| Crystal | Space group | Case | Theory | Result |
|---|---|---|---|---|
| ScI<sub>3</sub> | - | Ti<sub>Sc</sub> in a sheet, 1 in 8 | r2SCAN | ionisation energy 5.55 eV |
| hexagonal PdZr<sub>6</sub>Se<sub>2</sub> | P-62m, #189 | - | PBEsol | formation energy per atom -0.80 eV per atom |
| trigonal Ni<sub>3</sub>Pd<sub>3</sub>GeSi<sub>2</sub> | P31m, #157 | Ga<sub>Si</sub>, 1 in 6 | PBEsol | electronic density of states near the Fermi level (within about 0.4 eV) 0.325 states/eV per atom |
| rhombohedral Al<sub>7</sub>Ta<sub>6</sub> | R-3m, #166 | - | PBEsol | cell volume per atom 15.9 Å^3/atom |